Calculated properties

| Compound | Space group | System | Method | Remark | Hole effective mass m_h* harmonically averaged over directions [m_0] |
|---|---|---|---|---|---|
| monoclinic C5H5BO4 | P2_1/c, No. 14 | - | vdW-DF | - | 2.591 |
| R-niobium pentoxide | - | biaxially strained by +1.5% in the (100) plane | r2SCAN meta-GGA | - | 1.987 |
| monoclinic C10H10O2S2 | C2/c, No. 15 | +1.5% equibiaxial strain in (010), other strain components zero | r2SCAN+D3(BJ) | doubtful | 3.658 |
| NaCaLuH6 | P-6 | -0.8% biaxial strain in the (11-20) plane | PBEsol+D3(BJ) | doubtful | 1.528 |